Compound	Case	Theory	Remark	Electron affinity [eV]
SnO	sheet, +1% uniaxial strain along a shortest lattice vector	LDA	-	2.75
GeBi2Te4	sheet, +0.8% uniaxial strain in its plane, at right angles to a shortest lattice vector	HSE06@PBE	-	4.12
HgCaCl₄	two-dimensional crystal	PW91	-	5.22
Mo₃TiS₆Se₂	two-dimensional crystal, under an in-plane biaxial strain of +3%	PBEsol	doubtful	5.87
Y₂Se₃	two-dimensional crystal, fixed Bi₂Se₃ cell	PBEsol	-	4.69
Zr₃Hf₂S₁₀	two-dimensional crystal, under an in-plane biaxial strain of +2.4%	HSE06@PBE	-	4.65
HfSSe	sheet	r2SCAN	-	5.01
W₂S₃Se	two-dimensional crystal	PBE	doubtful	4.02
Hf₃SeS₅	two-dimensional crystal	MS2	-	5.12
Hf4ZrSe10	sheet, +4.8% biaxial strain in its plane	LDA	-	5.21
AlScO₃	two-dimensional crystal	HSEsol	doubtful	5.41
CdTeMoO6	sheet, -1.5% uniaxial strain in its plane, at right angles to a shortest lattice vector	r2SCAN	-	4.77